At the r2SCAN on r2SCAN+rVV10 geometries level, a surface Ru atom (bonded to H and 9 Ru, and to Si of the adsorbate; 1.1 Å below the adsorbate-free surface's top heavy atom) beside intact adsorbed SiH3 on 0.25 ML O(hcp)/Ru(0001)-(2×2) (coverage 0.99 per nm²) (remark: at best metastable, as a reacted form is lower) shows a ground-state QTAIM charge of Ru of -0.07 e and a final-state Bader charge of Ru, including the core-hole charge of -0.35 e.

At the r2SCAN on r2SCAN+rVV10 geometries level, a surface Ru atom (bonded to 6 Al and 4 Ru, and to O of the adsorbate; level with the adsorbate-free surface's top heavy atom) beside intact adsorbed CF3COOH on bare (110) face of RuAl (coverage 1.00 per nm²) shows a ground-state QTAIM charge of Ru of -1.52 e and a final-state Bader charge of Ru, including the core-hole charge of -1.39 e.